1. NbAs(101) (I41md)/ScNiSb(110) (F-43m) contact: r2SCAN+rVV10 with HSE06 band edges (remark: this method failed a lab check: a barrier's change between two metals on one substrate) n-type Schottky barrier height 0.324 eV, p-type Schottky barrier height 0.0363 eV
2. Pm-3m TmTl(100) on Pnma Sr2Si(001), fit 2: r2SCAN+rVV10 with HSE06 band edges (remark: this method failed a lab check: a barrier's change between two metals on one substrate; 4f levels left out) n-type Schottky barrier height 0.276 eV, p-type Schottky barrier height 0.515 eV
3. NdHg(100) (Pm-3m)/BaZrO3(100) (Pm-3m) contact: r2SCAN+rVV10 with HSE06 band edges (remark: this method failed a lab check: a barrier's change between two metals on one substrate; 4f levels left out) n-type Schottky barrier height 0.198 eV, p-type Schottky barrier height 4.48 eV
4. P42/mnm TaO2(100) on Pca21 ZrO2(210): r2SCAN+rVV10 with HSE06 band edges (remark: this method failed a lab check: a barrier's change between two metals on one substrate) n-type Schottky barrier height 0.988 eV, p-type Schottky barrier height 4.51 eV
5. Ta3B2(110) (P4/mbm)/In4Te3(010) (Pnnm) contact: r2SCAN+rVV10 with HSE06 band edges (remark: this method failed a lab check: a barrier's change between two metals on one substrate) n-type Schottky barrier height 0.440 eV, p-type Schottky barrier height 0.0261 eV
6. 1L GaS/HfTe2: r2SCAN+rVV10 with HSE06 band edges (remark: this method failed a lab check: a barrier's change between two contacts, against spectra) n-type Schottky barrier height 1.27 eV, p-type Schottky barrier height 2.01 eV
7. Ti(0001) (P63/mmc)/SrCaGe(100) (Pnma) contact: r2SCAN+rVV10 with HSE06 band edges (remark: this method failed a lab check: a barrier's change between two metals on one substrate) n-type Schottky barrier height 0.0653 eV, p-type Schottky barrier height 0.791 eV
8. 1L ZrS3/Rh(111): r2SCAN+rVV10 with HSE06 band edges (remark: the sheet didn't stay whole; this method failed a lab check: a barrier's change between two contacts, against spectra) n-type Schottky barrier height 0.406 eV, p-type Schottky barrier height 1.62 eV